| formula | space group | system | method | remark | result |
|---|---|---|---|---|---|
| NH3-induced splitting of Si(OH)3-OSiH3 (SiO2 model cluster) at its Si–O bond under aqueous conditions | - | 3 further explicit waters, etchant at 1 mol/L, associative path | LC-ωPBE-D3(BJ)/SMD//B3LYP-D4 | this method missed its lab check; the change with temperature is unreliable | log10 of the Eyring rate per bond in s⁻¹ (80 °C, 1 mol/L of etchant) -6.0 |
| cubic trimolybdenum silicide | Pm-3n | random substitution of silicon by molybdenum, 3.1 per 100 lattice sites, or 12% of the Si sites, atoms at rest, averaged over directions | PBEsol + Kubo-Greenwood | not checked against measurements | residual resistivity 60.4 μΩ cm; residual resistivity per defect concentration 19 μΩ cm per % of sites |
| Ru(0001), with a full layer of H in fcc hollows | - | N atom (bonded to 2 C and Hf; N-C 1.45 Å, N-Hf 2.05 Å; one of 2 alike) of intact adsorbed Hf(NMe2)4, coverage 0.99 per nm² | PBEsol ΔSCF on r²SCAN+rVV10 geometries | its lab check passed, but had no case like this; partly dissociated, with a bond stretched by over 18%; a bond of the surface opens; the hole is probably overscreened in this small cell; a charge-transfer final state, so the main line may lie higher | core-level N 1s binding energy (from the Fermi level, calibrated to one measured line) 397.81 eV |
| Si (Fd-3m) substitutionally doped with 1.5×10²¹ cm⁻³ B (3.12 at.%) | - | periodic array of neutral dopants, at the undoped r2SCAN lattice, no spin-orbit coupling | LAK on r²SCAN geometries | not checked against measurements | shift of the valence band edge on doping (aligned at the host's cores) 0.156 eV; spectral weight kept by the valence band edge 99 %; share of the valence band edge on B 4.3 %; shift of the conduction band edge on doping (aligned at the host's cores) 0.141 eV; spectral weight kept by the conduction band edge 99 %; share of the conduction band edge on B 1.2 % |
| reactant complex of the gas-phase ligand exchange NiCp2 + Al(CH3)3 → Ni(CH3)Cp + Al(CH3)2Cp | - | triplet | ωB97X-D3(BJ) | - | entropy at 298 K and 1 bar relative to the separated reactants -148.4 J/(mol K); total Hirshfeld charge on the first reactant's atoms 0.08 e; net spin population on the first reactant's atoms 2.00 |
| bulk solid CoCl2 | R-3m | etch reaction CoCl2(s) + H(Me2amd)(g) → CoCl(Me2amd)(g) + HCl(g) (Me2amd = N,N'-dimethylacetamidinate) | r²SCAN+rVV10 | - | overall reaction energy per atom removed 2.39 eV |
| reduced-density amorphous InGaZnO4 (ρ = 5.24 g cm⁻³) | - | O atom (bonded to 1 In and 3 Zn; 3.56 Å from the defect) at an O vacancy (charge +2; the missing O was bonded to 1 In, 1 Ga and 1 Zn; nearest metals In at 2.3 Å, Zn at 2.4 Å, Ga at 2.8 Å, In at 3.1 Å and Ga at 3.4 Å) | HSE06 on r²SCAN geometries | such values missed their lab check; a learned potential made the glass | quadrupole coupling C_Q of ¹⁷O 3.59 MHz |
| SiH transfer from adsorbed cyclo[CH(SiH)CHCHCHCH] to the Si-terminated IrSi(011) surface (indexed with b < a < c) to leave adsorbed Cp | - | - | RPBE//rev-vdW-DF2 | not checked against measurements | reaction energy (each species adsorbed separately) 0.03 eV |
| N vacancy close to the Si(111)/Si3N4 interface | - | 5.1 Å into the amorphous Si3N4 from interface 2, at a site bonded to 3 Si | HSE06 | one site in one model | net spin moment (charge state -1) 0.00 μB; shortest distance across the vacancy, Si-Si (charge state -1) 2.25 Å |
| fluorinated monoclinic HfO2(001), with 7.6 bridging F per nm² | - | Si atom (in C3H9Si; bonded to 3 C, and to O of the surface) of reacted SiMe3Cl (split into C3H9Si (on O) and Cl (on Hf)), coverage 0.95 per nm² | PBEsol ΔSCF on r²SCAN+rVV10 geometries | its lab check passed, but had no case like this; one of several forms of this termination; the surface is metastable, as it has a lower form; other products may be lower | core-level Si 2p3/2 binding energy (from the vacuum level of the adsorbate-free surface, calibrated to one measured line) 106.33 eV |
| O at an interstitial site in amorphous In-Zn oxide (In:Zn = 1:1 at. ratio) | - | at a site where it rests at charge 0 as a peroxide ion, with O bonded to Zn at 2.04 Å, In at 2.19 Å, In at 2.21 Å, and O bonded to Zn at 2.16 Å, In at 2.23 Å | HISS | a learned potential made the glass; not checked against measurements, and a related check on crystals missed; one site in one model | transition level below conduction band (0/-2) 0.98 eV; transition level above valence band (0/-2) 1.86 eV |
| β-silicon nitride | P63/m | P dopant on a N site (P_{N}), charge -1, spin 1/2, on the N site with 3 Si at a mean 1.74 Å, about C1 symmetry, nucleus: P with 3 Si at 2.08 to 2.18 Å, part of the defect, 2.18 Å from the atom with the most spin | PBEsol on HSE06 geometries | this charge is never the stable one | net spin on the atom (in its Voronoi cell) 0.007 electrons |